Calculated properties

r2SCAN gives Cl substituting for Al at the Σ5 (210)[001] symmetric tilt grain boundary in CsCl-type NiAl (substituting on the most open Al site, one solute atom per 0.73 nm²) (remark: not checked against measurements) a segregation energy from a substitutional site in bulk NiAl (negative if bound) of -2.09 eV.